Q: What does HSE06 give for Tc on Zn's site in wurtzite ZnO (charge +3, spin 1, about C3v symmetry, nucleus: Zn with 4 O at 1.90 to 2.24 Å, 3.11 Å from the atom with the most spin, mean of 3 alike)?
A: The eQV_zz/h (⁶⁷Zn) is 45.6 MHz, the quadrupolar asymmetry parameter η_Q is 0.25, the Voronoi atomic spin population ρ is 0.008 electrons, the atomic s spin population ρ_s (PAW sphere) is 0.003 electrons, the l = 1 component of the spin population in the atom's PAW sphere is 0.003 electrons and the N_d↑ − N_d↓ in the atom's PAW sphere is 0.002 electrons.

Q: What does HSE06 give for Zn_{Al}-Hᵢ in corundum (Al₂O₃) (charge +1, spin 1/2, about C1 symmetry, nucleus: Zn with 4 O at 1.83 to 2.23 Å and 1 H at 2.03 Å, part of the defect, 2.59 Å from the atom with the most spin)?
A: The eQV_zz/h (⁶⁷Zn) is 46.9 MHz, the quadrupolar asymmetry parameter η_Q is 0.59, the Voronoi atomic spin population ρ is 0.008 electrons, the atomic s spin population ρ_s (PAW sphere) is -0.002 electrons, the l = 1 component of the spin population in the atom's PAW sphere is -0.003 electrons and the N_d↑ − N_d↓ in the atom's PAW sphere is 0.012 electrons.